## IrNi5 (P-62m), (10-10) surface, 3.8 Å film
hybrid DFT (HSE06) results
remark: doubtful
work function: 4.40 eV

## RuCoCu2Al6 (P3m1), (11-20) surface, 6.1 Å film
DFT (r2SCAN) results
work function: 4.68 eV

## orthorhombic BaLaSiGe (Cmc2_1)
r2SCAN-L results
remark: doubtful: it includes the strain energy of another functional's geometry
formation energy: -0.70 eV/atom

## tetragonal HfTaSi(100) (P4/nmm), thickness t = 11.3 Å
HISS results
remark: doubtful: it includes the strain energy of another functional's geometry
surface energy: 2.79 J/m2

## monoclinic Zr4NiS8 (C2/m), C_i^{0}, pure-element reservoirs, 26-atom supercell
BEEF-vdW results
remark: doubtful: it includes the strain energy of another functional's geometry
formation energy: 4.99 eV

## orthorhombic TaW3S8 (Imm2), P_S (site 4 of 4), on 1 of 16 sublattice sites
r2SCAN+D3(BJ)-ATM results
density of states within about 0.4 eV of the Fermi level: 0.248 states/eV per atom

## monoclinic Ga2BP3(010) (Cm), thickness t = 10.9 Å
HISS results
calculated band gap: 1.23 eV

## CrSCl (Pmmn), sheet, 2 layers
r2SCAN+rVV10 results
ionization energy: 6.80 eV

## B11 TiAu (P4/nmm), Pb_Au, on 1 of 16 sublattice sites
hybrid DFT (HSE06) results
density of states within about 0.4 eV of the Fermi level: 0.344 states/eV per atom

## triclinic ordered AgSn0.5Si1.5As3 (P1)
PET-MAD-S 1.6 (machine-learned potential) results
formation energy: -0.01 eV/atom

## rhombohedral SrHfO3 (R-3c), V_O^{0}, pure-element reservoirs, 30-atom supercell
hybrid DFT (HSE06) results
remark: doubtful: it includes the strain energy of another functional's geometry
formation energy: 6.70 eV

## triclinic La3CoC4 (P-1)
PBEsol+DMFT results
largest lasting moment of a d shell in the paramagnet: 0.045 μB
largest instantaneous moment of a d shell: 1.406 μB
mass enhancement of the quasiparticles: 1.048

## orthorhombic MoSi2(001) (Pnma), thickness t = 16.7 Å
WC results
remark: doubtful: it includes the strain energy of another functional's geometry
surface energy: 2.85 J/m2

## triclinic Ac2MnO2Se2 (P-1), Se_i^{0}, 28-atom supercell
hybrid DFT (HSE06) results
largest shift of a host atom: 1.086 Å

## orthorhombic CaZrO3, Cd_Zr, on 1 of 8 sublattice sites
LC-ωPBE results
calculated gap between filled and empty levels: 5.319 eV
net spin moment of the cell: 2 μB
largest spin moment on one atom: 0.377 μB

## cubic Rb2ZrBr6(111) (Fm-3m), thickness t = 12.3 Å
hybrid DFT (HSE06) results
calculated band gap: 4.02 eV